First-principles data

At the DFT-HSE06 level, Na2Si2O5 in #14 shows a calculated band gap of 6.33 eV.
At the DFT-HSE06 level, GaNbO4 in #12 shows a calculated least direct gap of 5.53 eV, a density of 5.07 g/cm³ and an energy above competing phases of -16 meV/atom.